DFT results

Crystal & Space group & Case & Method & Remark & Result \\
\hline
CsGeBiI6 & P-31m & - & r²SCAN+rVV10 & - & calculated band gap Eg 0.57 eV \\
Hf3ZrO8 & R-3m & at 15 GPa & r²SCAN & - & orientationally averaged effective hole mass (harmonic average) 0.703 mₑ \\
Ga2Pt4ScMg & Amm2 & - & r²SCAN & - & formation enthalpy -0.92 eV atom⁻¹ \\
Al2Cu3AgIr2 & R3m & - & PBEsol & - & cell volume per atom 13.3 Å^3/atom \\
Ni6Pt4Co3Fe & Pm & - & HSE06 & doubtful: the cell isn't fully relaxed & formation enthalpy -0.23 eV atom⁻¹ \\
Pd4Ge & P-1 & - & r²SCAN & - & calculated band gap Eg 0.00 eV \\
Ni2GeSe4 & Fd-3m & - & HSE06 & doubtful: the run may have ended in a false, metastable or unconverged electronic or spin state & calculated band gap Eg 0.00 eV \\
AgAu2Sb & P4/mmm & same cell size and shape as Pd2AgSb & LDA & - & electronic DOS in a window of about ±0.2 eV centered on the Fermi energy 0.302 states/eV per atom; mean carrier speed at the Fermi energy 9.393 10⁵ m/s \\